Computed values

PET-OMat-S (machine-learned potential) gives ZrWGe2Si2 (space group Amm2, orthorhombic) a softest optical mode frequency at q = 0 (negative if unstable) of 119.1 cm-1.
GGA-PBEsol predicts that neighborite (NaMgF3) (+2.25% (001) biaxial strain, out-of-plane dimension fixed) has a softest optical mode frequency at q = 0 (negative if unstable) of 80.22 cm-1, an average ε∞ of 1.977 and a zero-frequency electronic refractive index (directional average) of 1.406. Experiment gives unstrained NaMgF3 (neighborite, Pnma) a refractive index of 1.364 (at 589 nm, mean index).
PET-OMAD-S+D3(BJ) (machine-learned potential) predicts that K2PdCl4 (space group P4/mmm, tetragonal) has a softest optical mode frequency at q = 0 (negative if unstable) of 91.10 cm-1.
GGA-PBEsol predicts that ordered Zr0.5Ti0.5O2 (space group P-4m2, tetragonal) has a softest optical mode frequency at q = 0 (negative if unstable) of -144.9 cm-1.